Calculated properties

Task: estimate the HSE result for sodium yttrium fluoride (Na₃YF₆) [P2₁, monoclinic].
Answer: calculated smallest direct gap 8.47 eV

Task: estimate the r²SCAN result for strontium magnesium indium oxide (SrMgIn₂O₅) [Cmcm, orthorhombic].
Answer: calculated smallest direct gap 2.80 eV